Computed values

Task: estimate the r2SCAN meta-GGA result for an extra Ga atom in amorphous ZrO2 (charge +3, mean over cells' lowest sites) (remark: a learned potential made the glass).
Answer: Bader charge of Ga 1.97 e and net spin moment 0.0 μB

Task: estimate the PBEsol on HSE06 geometries result for N_{O}–V_{Mg} in magnesium oxide (MgO) (charge 0, spin 1/2, about Cs symmetry, nucleus: Mg with 5 O at 2.00 to 2.15 Å, 2.55 Å from the atom with the most spin) (remark: this charge is never the stable one).
Answer: quadrupole coupling eQVzz/h of ²⁵Mg 9.88 MHz and net spin on the atom (in its Voronoi cell) 0.006 electrons

Q: What does r²SCAN + one-dimensional multiphonon theory with HSE06 coupling give for V_{As} in aluminum arsenide (AlAs) (spin magnetic moments of 1 and 0 μB in charge states +2 and +1, respectively) (remark: one charge is never the lowest (negative U); other routes probably dominate; such values missed their lab check badly, and real capture can be far faster)?
A: The direct multiphonon capture cross-section at 300 K (hole capture at charge +1) is 1.9e-23 cm².

Q: What does rev-vdW-DF2 give for the reaction Ni(acac)2* → Ni(acac)* + acac* on Ni/Si-terminated NiSi(111) precovered with 2.6 Si per nm² (1.54 nm² cell, acac: acetylacetonate) (remark: DFT didn't follow the whole path)?
A: The Ni-O distance in the transition state (breaking bond) is 2.02 Å, the magnitude of the transition state's imaginary frequency (rigid slab) is 46 cm-1, the net Bader charge on the adsorbate in the transition state is -2.14 e and the zero-point correction to the forward barrier is 0.00 eV.

Task: estimate the r2SCAN meta-GGA result for pentatitanium trisilicide (Ti5Si3) (space group #193) (Mn5Si3 prototype, [0001] tensile loading, all other stresses zero) (remark: run without spin, though a magnetic state lies lower at the highest stress).
Answer: distance between the Ti-Ti neighbours that the load stretches most (at 0% tensile strain) 2.555 Å, distance between the Ti-Ti neighbours that the load stretches most (at 1% tensile strain) 2.581 Å, distance between the Ti-Ti neighbours that the load stretches most (at 2.5% tensile strain) 2.619 Å, distance between the Ti-Ti neighbours that the load stretches most (at 5% tensile strain) 2.683 Å and distance between the Ti-Ti neighbours that the load stretches most (at 7.5% tensile strain) 2.747 Å

Q: What does DFT-LDA give for Lu-doped monoclinic Hf0.5Zr0.5O2 (P21/c) with Lu on 6.25% of cation sites and charge-compensating vacancies on 1.56% of O sites (film constrained in plane to the (111) net of the polar phase, biaxially strained by +2%, own lowest-energy orientation, alloy modeled by one Hf15Zr15Lu2O63 SQS) (remark: not checked against measurements)?
A: The energy relative to the polar Pca21 film is -8.6 meV per formula unit.

Task: estimate the PBEsol + non-self-consistent spin-orbit coupling on rescaled r²SCAN geometries result for a suspended (110)-oriented film, 0.44 nm in thickness, of Os2Al3 (space group #139) (2-layer slab at 300 K, current in the [1-10] direction) (remark: not checked against measurements).
Answer: ballistic conductance per width 2.25 G₀/nm, ballistic conductance per cross-sectional area 0.396 ×10¹⁵ S/m², ratio to the bulk's ballistic conductance per area 0.715 and ratio to the bulk's conductivity (at the same constant relaxation time) 0.284

Task: estimate the DFT (PBEsol) result for Ir72Ta18N10 as a non-crystalline solid (quenched from the melt) (remark: a learned potential made the glass).
Answer: typical distance from N to the nearest N 2.82 Å, typical distance from N to the nearest Ta 2.03 Å, typical distance from N to the nearest Ir 2.04 Å, typical distance from Ta to the nearest Ta 3.22 Å, typical distance from Ta to the nearest Ir 2.63 Å and typical distance from Ir to the nearest Ir 2.57 Å

Q: What does CCSD(T)//ωB97X-D3(BJ) give for gas-phase ligand exchange between MoF6 and Ga(CH3)3 to form Mo(CH3)F5 and Ga(CH3)2F (remark: not checked against measurements)?
A: The reaction enthalpy at 298 K is -13.9 kJ/mol.

Q: What does DFT (PBEsol) give for Pt diffusion along the Σ5 (210)[001] symmetric tilt grain boundary in fcc Ir (remark: the same calculation in r2SCAN missed its lab check)?
A: The migration barrier of the pair of substitutional Pt and a vacancy on Ir sites (along [001]) is 1.65 eV, the migration barrier of the pair of substitutional Pt and a vacancy on Ir sites (along [1-20]) is 1.81 eV, the migration barrier of the Pt interstitial or interstitialcy (along [001]) is 1.56 eV and the migration barrier of the Pt interstitial or interstitialcy (along [1-20]) is 2.18 eV.

Q: What does r2SCAN meta-GGA give for an O atom (bonded to 2 In, 1 Ga and 1 Zn; to 2 In and 1 Ga without the defect; 3.43 Å from the defect) at an O vacancy with one H 4.3 Å away (charge +1; as H on metal; the missing O was bonded to 3 Ga and 1 Zn; the metals nearest to the vacant site are Ga at 2.1 Å, Zn at 2.2 Å, Ga at 2.4 Å, Ga at 2.5 Å and Ga at 3.1 Å) in amorphous InGaZnO4 with a low mass density of 5.53 g cm⁻³ (remark: such values missed their lab check; a learned potential made the glass; the structure isn't a minimum in HSE06)?
A: The quadrupole coupling C_Q of ¹⁷O is 3.31 MHz and the field-gradient asymmetry η is 0.22.

Task: estimate the PBEsol on HSE06 geometries result for Au_{Ga} in gallium arsenide (GaAs) (charge +1, spin 3/2, about C3v symmetry, nucleus: Au with 4 As at 2.51 to 2.53 Å, part of the defect and with the most spin) (remark: the ground state is unsure; not a gapped ground state in this method).
Answer: net spin on the atom (in its Voronoi cell) 0.373 electrons